## MgSiBi2 (P4/mmm, no. 123)
r²SCAN results
average volume per atom: 25.2 Å^3/atom